rock-salt ScP in Fm-3m, (001) surface, 5.3 Å film by vdW-DF-cx (remark: doubtful) => density of states within about 0.2 eV of the Fermi level 0.073 states/eV per atom
CoNiSi2(1 0 0) in Pmn21, no. 31, 9.4 Å film by DFT (PBEsol) => density of states within about 0.2 eV of the Fermi level 0.424 states/eV per atom
PaPt3 in P63/mmc, (0001) surface, 10.1 Å film by DFT (LDA) => density of states within about 0.2 eV of the Fermi level 0.713 states/eV per atom
ZrN in P63/mmc, (10-10) surface, 5.5 Å film by DFT (PBEsol) => density of states within about 0.2 eV of the Fermi level 0.306 states/eV per atom
Hf4AgCu(1 0 0) in C2/m, no. 12, 17.0 Å film by DFT (PBEsol) => density of states within about 0.2 eV of the Fermi level 1.161 states/eV per atom
Hf3TaSSe7 in Cm, sheet, 2 layers by DFT (PBE) => density of states within about 0.2 eV of the Fermi level 0.318 states/eV per atom
TaNbB2 in Amm2, (010) surface, 4.9 Å film by DFT (PBEsol) => density of states within about 0.2 eV of the Fermi level 0.731 states/eV per atom
NaCl-type hafnium(IV) carbide(0 0 1), 9.3 Å film by DFT (PBEsol) => density of states within about 0.2 eV of the Fermi level 0.159 states/eV per atom
Pt3Pd2(0 0 1) in C2/m, no. 12, 13.1 Å film by WC (remark: doubtful) => density of states within about 0.2 eV of the Fermi level 1.738 states/eV per atom
NbMoSe4 in Cm, no. 8, two-dimensional crystal, 2 layers by DFT (LDA) => density of states within about 0.2 eV of the Fermi level 0.634 states/eV per atom
HgSbTe2(11-20) in P-6m2, no. 187, 5.2 Å film by DFT (PBE) (remark: doubtful) => density of states within about 0.2 eV of the Fermi level 0.470 states/eV per atom
Pt2Si in P-62m, (10-10) surface, 16.9 Å film by vdW-DF2 => density of states within about 0.2 eV of the Fermi level 0.233 states/eV per atom
TaVC2(1 1 0) in P4/mmm, no. 123, 10.9 Å film by DFT (PBEsol) => density of states within about 0.2 eV of the Fermi level 0.528 states/eV per atom
FeCo2, (0001)-cut slab, about 12 Å thick ({111} on the underlying cubic axes), with Pt for the outermost Co by RPBE => density of states within about 0.2 eV of the Fermi level 0.768 states/eV per atom, spin polarisation near the Fermi level -55.26 %, largest spin moment on one atom 2.734 μB
B20 nickel monosilicide(0 0 1) in P213, no. 198, 8.9 Å film by DFT (PBE) => density of states within about 0.2 eV of the Fermi level 0.311 states/eV per atom
Ru2CoAl3(1 0 0) in Cmmm, no. 65, 8.3 Å film by DFT (PBE) => density of states within about 0.2 eV of the Fermi level 0.914 states/eV per atom
PdTaNbSe6 in Cm, no. 8, two-dimensional crystal, 2 layers by DFT (LDA) => density of states within about 0.2 eV of the Fermi level 0.161 states/eV per atom
TaWSi4(0 1 0) in Cmmm, no. 65, 12.0 Å film by DFT (PBE) => density of states within about 0.2 eV of the Fermi level 0.427 states/eV per atom
Ni2In3(10-10) in P-3m1, no. 164, 11.5 Å film by PBE+D2 => density of states within about 0.2 eV of the Fermi level 0.519 states/eV per atom
LaY(10-10) in P63/mmc, no. 194, 9.6 Å film by DFT (r2SCAN) => density of states within about 0.2 eV of the Fermi level 1.794 states/eV per atom
TaAl3, (100) film, about 8 Å thick by DFT (LDA) => density of states within about 0.2 eV of the Fermi level 0.535 states/eV per atom
HfNi2GaAs(1 0 0) in I4mm, no. 107, 3.8 Å film by DFT (PBE) => density of states within about 0.2 eV of the Fermi level 0.581 states/eV per atom
RuZnB4(1 1 0) in Pmm2, no. 25, 9.8 Å film by DFT (PBE) => density of states within about 0.2 eV of the Fermi level 0.252 states/eV per atom
iron diantimonide, (010)-cut slab, about 13 Å thick, with As for the outermost Sb by DFT (PBEsol) => density of states within about 0.2 eV of the Fermi level 0.635 states/eV per atom, spin polarisation near the Fermi level -11.02 %, largest spin moment on one atom 0.955 μB